Calculated properties

We ran DFT-r2SCAN on interstitial copper in hexagonal Al1 N1 Ti2 in P6<sub>3</sub>/mmc and found that its Bader charge of Cu is -2.60 e, its magnetic moment of Cu is 0.0 μB, its relaxation volume is 9.0 Å³, its shortest Cu-Al distance is 2.19 Å and its shortest Cu-Ti distance is 2.78 Å.

We ran DFT-r2SCAN on a Zn atom (bonded to 4 O; 3.56 Å from the defect) at interstitial H (charge +1; as a hydroxyl; nearest metals In at 2.6 Å, Zn at 2.6 Å, Ga at 2.7 Å, In at 2.8 Å and Zn at 2.8 Å) in amorphous InGaZnO4 of low density (5.24 g/cm³) (remark: not checked against measurements; a learned potential made the glass; without the cell's charged background, about 0.2 eV higher per unit of positive charge; with the core hole its sign may differ) and found that its initial-state Zn 1s binding-energy shift (relative to its element's mean in the defect-free film) is -0.34 eV and its initial-state Zn 1s binding-energy shift (relative to the same atom without the defect) is 0.04 eV.

When a (001) superlattice of perovskite SrTiO3 and BaTiO3 (1 and 1 cation planes in turn, stress-free, space group Cm) is calculated with HSE06 on r2SCAN+rVV10 geometries (remark: not checked against measurements), the calculated band gap is 3.63 eV.

When a Si atom (bonded to 4 Si at 2.36 Å; 8.0 Å into the Si from the interface) in a stack of (111)Si/SiO<sub>2</sub> structure is calculated with HSE06 ΔSCF (remark: atoms' shifts narrowly missed their lab check; one small model of the interface; the frozen core made Si's shifts 12% too large in test molecules), the core-level Si 2p binding-energy shift (relative to the mean line inside the Si) is 0.00 eV.

When phosphorus substituting for carbon neighboring a carbon monovacancy in 4H-SiC (4H polytype, charge +2, spin 1/2, on the quasi-cubic site of C and the quasi-cubic site of C, about C1 symmetry, nucleus: Si with 3 C at 1.83 to 1.87 Å, with the most spin) is calculated with DD-PBE0 on HSE06 geometries (remark: the isotropic part lacks core polarization), the isotropic ²⁹Si hyperfine coupling a is -99.4 MHz and the axial ²⁹Si hyperfine coupling b (A∥ = a + 2b) is -22.0 MHz.

We ran RPBE on the Σ33 (441)[1-10] STGB in CsCl-type IrAl (remark: not checked against measurements) and found that its grain boundary energy is 1.257 J/m².

When magnesium substituting for silicon neighboring a nitrogen monovacancy in beta-Si<sub>3</sub>N<sub>4</sub> (nitrogen site having 3 silicon neighbours, mean distance 1.73 Å, excess of spin-up over spin-down worth 0 μB at charge +1 and 1 μB at charge 0) is calculated with HSE06 + one-dimensional multiphonon theory (remark: one charge is never the lowest (negative U); other routes probably dominate; such values missed their lab check badly, and real capture can be far faster), the direct multiphonon capture cross-section at 300 K (hole capture at charge 0) is 2.3e-16 cm², the direct multiphonon capture cross-section at 150 K (hole capture at charge 0) is 3.7e-16 cm², the direct multiphonon capture cross-section at 450 K (hole capture at charge 0) is 1.7e-16 cm², the direct multiphonon capture coefficient at 300 K (hole capture at charge 0) is 2.7e-09 cm³/s and the activation energy of the capture cross-section near 300 K (hole capture at charge 0) is -0.02 eV.

We ran r2SCAN ΔSCF on r2SCAN+rVV10 geometries on an F atom (in F4Mo; bonded to Mo, and to Mo of the surface) of reacted MoF6 (split into F4Mo (on Mo and O) and 2 × F (on Mo)) on Mo(110), with half a layer of O in threefold hollows (2×1) (coverage 0.89 per nm²) (remark: its lab check passed, but had no case like this; other products may be lower) and found that its core-level F 1s binding energy (from the Fermi level, calibrated to one measured line) is 684.09 eV.

When aluminum substituting for tin neighboring an oxygen monovacancy in rutile SnO<sub>2</sub> (charge +2, spin 1/2, about Cs symmetry, nucleus: Sn with 6 O at 2.04 to 2.10 Å, 4.91 Å from the atom with the most spin, mean of 2 alike) is calculated with PBEsol on HSE06 geometries, the net spin on the atom (in its Voronoi cell) is -0.001 electrons.

When polar orthorhombic (Pca21) ZrO2 with Y on 6.25% of the cation sites and compensating vacancies on 1.56% of the O sites ((001) film at -1% biaxial strain, one quasi-random Zr30Y2O63 cell, lowest unconstrained path found for polarization reversal in 32 formula units) is calculated with HSE06 on r2SCAN+rVV10 geometries, the calculated band gap (at the transition state) is 5.24 eV.

When lanthanum-doped wurtzite Al<sub>0.75</sub>Sc<sub>0.25</sub>N (2.08% of cation sites) (cell and ions relaxed to zero stress, single Al<sub>35</sub>Sc<sub>12</sub>LaN<sub>48</sub> SQS cell) is calculated with r2SCAN+rVV10, the mean Born effective charge of N (perpendicular to c) is -2.74 e and the mean Born effective charge of N (along c) is -2.89 e.

When an O atom (bonded to 2 Ga and 1 Zn; 3.80 Å from the defect) at interstitial H (charge -1; as a hydroxyl; nearest metals Zn at 2.3 Å, Ga at 2.5 Å, Ga at 2.5 Å, Zn at 2.6 Å and Zn at 2.8 Å) in amorphous In-Ga-Zn-O (In:Ga:Zn = 2:1:2) is calculated with HSE06 on r2SCAN geometries (remark: such values missed their lab check; a learned potential made the glass; metals trap two of the electrons, and in HSE06 such forms are almost never as stable as charge +1), the quadrupole coupling C_Q of ¹⁷O is 5.46 MHz.

When gaseous CrO2Br (name: bromodioxochromium) is calculated with ωB97X-D3(BJ), the Cr-O distance (center to ligand) is 1.550 Å, the Cr-Br distance is 2.265 Å, the Br-Cr-O angle is 121 degrees and the O-Cr-O angle is 116 degrees.

We ran ωB97M-V//r2SCAN+rVV10 on AlEt3 adsorbed on Si(110), with one H on each top Si atom (molecular adsorption, coverage 0.80 nm⁻²) (remark: not checked against measurements; counts from the monomer, though the vapour can be largely dimers) and found that its adsorption energy (negative if bound) is -0.71 eV.

We ran harmonic transition-state theory on optB88-vdW//rev-vdW-DF2 on the reaction CoCp(CO)* → Co(Cp)* + CO* on Al/Co-terminated CoAl(110) (remark: the same calculation in rev-vdW-DF2 missed its lab check on barriers) and found that its log10 of the forward rate constant in s⁻¹ (200 °C) is 11.5, its log10 of the forward rate constant in s⁻¹ (300 °C) is 11.8, its log10 of the forward rate constant in s⁻¹ (400 °C) is 12.1 and its log10 of the backward rate constant in s⁻¹ (300 °C, per site at unit coverages) is 7.3.

We ran r2SCAN+rVV10 on polar orthorhombic (Pca21) Hf<sub>0.5</sub>Zr<sub>0.5</sub>O<sub>2</sub> with Ca on 3.12% of the cation sites and compensating vacancies on 1.56% of the O sites (biaxially strained (+3%) (001) film, single Zr<sub>16</sub>Hf<sub>15</sub>CaO<sub>63</sub> SQS, coherent polarization reversal by exchange of the polar and nonpolar spacer layers) (remark: not checked against measurements; the path passes a structure below both polar states) and found that its switching barrier is 5.5 meV per formula unit.